Simulation summary

Q: What does PBEsol give for ordered Al₁.₅Ga₀.₅O₃ [R-3, no. 148] (R-3 order with 29% unlike pairs)?
A: The crystal density is 4.626 g/cc, the average nearest-neighbor distance ⟨d_NN⟩ is 1.869 Å, the unit-cell parameter a is 4.830 Å and the cell length c is 26.29 Å.

Q: What does PBEsol give for B20 MnSi (+2.4% uniaxial strain along [110])?
A: The crystal density is 6.084 g/cc, the average nearest-neighbor distance ⟨d_NN⟩ is 2.269 Å, the min. Si–1NN distance is 2.254 Å, the first-shell Si bond distance (max.) is 2.828 Å and the average strain perpendicular to the loading direction is -0.506 %.
Measurements on unstrained MnSi (P213) find a density of 5.9 g/cm³ (given as specific gravity).

Q: What does PBEsol give for Fe3MnPtNi [P4mm] (remark: doubtful)?
A: The crystal density is 11.36 g/cc, the average nearest-neighbor distance ⟨d_NN⟩ is 2.486 Å, the unit-cell parameter a is 2.558 Å, the cell length c is 10.64 Å and the mean distance d_avg of the 14 nearest atoms from the Mn site is 2.640 Å.

Q: What does PBEsol give for ordered Sc₀.₇₅Ga₀.₂₅N [C2/c, no. 15]?
A: The crystal density is 5.028 g/cc, the average nearest-neighbor distance ⟨d_NN⟩ is 2.191 Å, the unit-cell parameter a is 6.252 Å, the lattice parameter b is 12.51 Å, the cell length c is 5.384 Å and the conventional unit cell angle β is 125.1 degrees.

Q: What does PBE give for PdNi [Pmmn] (spins alternating (110) planes)?
A: The crystal density is 10.33 g/cc and the average nearest-neighbor distance ⟨d_NN⟩ is 2.561 Å.

Task: estimate the r²SCAN result for ordered In₀.₂Ga₀.₄Al₀.₄N [Cm, no. 8].
Answer: crystal density 5.358 g/cc, average nearest-neighbor distance ⟨d_NN⟩ 1.921 Å, unit-cell parameter a 10.69 Å, lattice parameter b 3.204 Å, cell length c 7.878 Å and conventional unit cell angle β 119.6 degrees

Task: estimate the PBE+D3(BJ) result for AlB₇P₈ [Imm2, no. 44].
Answer: crystal density 2.256 g/cc, average nearest-neighbor distance ⟨d_NN⟩ 1.881 Å, unit-cell parameter a 3.270 Å, lattice parameter b 27.38 Å, cell length c 5.763 Å and average P-site bond length (first coordination sphere) 1.884 Å

Q: What does r²SCAN give for CoP [P63/mmc]?
A: The crystal density is 6.372 g/cc, the average nearest-neighbor distance ⟨d_NN⟩ is 2.279 Å, the unit-cell parameter a is 3.345 Å, the cell length c is 4.835 Å and the mean distance d_avg of the 6 nearest atoms from the P site is 2.279 Å.
Experiment gives CoP (MnP type, Pnma) a density of 6.24 g/cm³.

Task: estimate the PBE result for Pb₂AsTaO₆ [Fm-3m, no. 225].
Answer: crystal density 9.029 g/cc, average nearest-neighbor distance ⟨d_NN⟩ 2.194 Å, unit-cell parameter a 8.261 Å and mean distance d_avg of the 6 nearest atoms from the As site 2.136 Å

Task: estimate the PBEsol result for GaSc₂N₃ [Cm, no. 8].
Answer: crystal density 4.444 g/cc, average nearest-neighbor distance ⟨d_NN⟩ 2.020 Å, unit-cell parameter a 11.08 Å, lattice parameter b 3.490 Å, cell length c 7.806 Å and conventional unit cell angle β 92.42 degrees

Q: What does PBEsol give for PbGeSTe [R3m]?
A: The crystal density is 7.019 g/cc, the average nearest-neighbor distance ⟨d_NN⟩ is 2.846 Å, the unit-cell parameter a is 4.157 Å, the cell length c is 20.84 Å and the mean distance d_avg of the 3 nearest atoms from the Pb site is 2.834 Å.

Task: estimate the r²SCAN result for Zr4HfO10 [Immm].
Answer: crystal density 7.114 g/cc, average nearest-neighbor distance ⟨d_NN⟩ 2.197 Å, unit-cell parameter a 3.594 Å, lattice parameter b 5.083 Å, cell length c 17.97 Å and mean distance d_avg of the 8 nearest atoms from the Hf site 2.193 Å

Task: estimate the r²SCAN result for ordered CdSnAs₀.₅P₁.₅ [Fmm2, no. 42].
Answer: crystal density 5.005 g/cc and average nearest-neighbor distance ⟨d_NN⟩ 2.556 Å

Q: What does r²SCAN give for ordered Si₀.₇₅Ge₀.₂₅O₂ [Pmmm, no. 47]?
A: The crystal density is 4.818 g/cc, the average nearest-neighbor distance ⟨d_NN⟩ is 1.781 Å, the unit-cell parameter a is 2.724 Å, the lattice parameter b is 5.990 Å, the cell length c is 6.017 Å and the mean distance d_avg of the 6 nearest atoms from the Si site is 1.793 Å.

Q: What does PBEsol give for L10 PtNi [P4/mmm, no. 123] (spins alternating (110) planes)?
A: The crystal density is 16.54 g/cc and the average nearest-neighbor distance ⟨d_NN⟩ is 2.595 Å.

Task: estimate the PBEsol result for In₄BP₃As₂ [R3m, no. 160].
Answer: crystal density 4.987 g/cc, average nearest-neighbor distance ⟨d_NN⟩ 2.415 Å, unit-cell parameter a 4.046 Å, cell length c 50.22 Å and mean distance d_avg of the 4 nearest atoms from the B site 2.311 Å

Q: What does PBE+D3(BJ) give for TiW₃S₂Se₆ [P3m1, no. 156]?
A: The crystal density is 8.112 g/cc, the average nearest-neighbor distance ⟨d_NN⟩ is 2.495 Å, the unit-cell parameter a is 3.276 Å, the cell length c is 25.05 Å and the mean distance d_avg of the 6 nearest atoms from the Ti site is 2.520 Å.

Task: estimate the PBE result for WS₃ [P4/ncc, no. 130].
Answer: crystal density 4.184 g/cc, average nearest-neighbor distance ⟨d_NN⟩ 2.225 Å, unit-cell parameter a 5.848 Å and average S-site bond length (first coordination sphere) 2.294 Å

Task: estimate the PBEsol result for InCsS₂ [I-42d, no. 122].
Answer: crystal density 4.121 g/cc, average nearest-neighbor distance ⟨d_NN⟩ 2.708 Å, unit-cell parameter a 7.561 Å, cell length c 8.791 Å and mean distance d_avg of the 4 nearest atoms from the Cs site 3.421 Å

Q: What does PBEsol give for Zn₂Ti [Fd-3m, no. 227] (started as Fd-3m)?
A: The crystal density is 6.832 g/cc, the average nearest-neighbor distance ⟨d_NN⟩ is 2.628 Å, the unit-cell parameter a is 7.029 Å and the min. NN distance for Zn is 2.485 Å.

Task: estimate the PBEsol result for SnSrTi2O6 [P4/mmm].
Answer: crystal density 5.562 g/cc, average nearest-neighbor distance ⟨d_NN⟩ 2.111 Å, unit-cell parameter a 5.516 Å, cell length c 3.906 Å and mean distance d_avg of the 12 nearest atoms from the Sn site 2.766 Å

Q: What does PBEsol give for InMgRbP₂ [P-4m2, no. 115]?
A: The crystal density is 3.155 g/cc, the average nearest-neighbor distance ⟨d_NN⟩ is 2.760 Å, the unit-cell parameter a is 4.363 Å, the cell length c is 7.924 Å and the mean distance d_avg of the 4 nearest atoms from the Mg site is 2.617 Å.

Task: estimate the r²SCAN result for W2AgPt [Pmm2].
Answer: crystal density 17.71 g/cc, average nearest-neighbor distance ⟨d_NN⟩ 2.734 Å, unit-cell parameter a 2.739 Å, lattice parameter b 4.542 Å, cell length c 5.053 Å and mean distance d_avg of the 12 nearest atoms from the Ag site 2.818 Å

Task: estimate the PBE result for ScCuTe₂ [R-3m, no. 166].
Answer: crystal density 6.192 g/cc, average nearest-neighbor distance ⟨d_NN⟩ 2.876 Å, unit-cell parameter a 4.106 Å, cell length c 20.04 Å and mean distance d_avg of the 6 nearest atoms from the Sc site 2.950 Å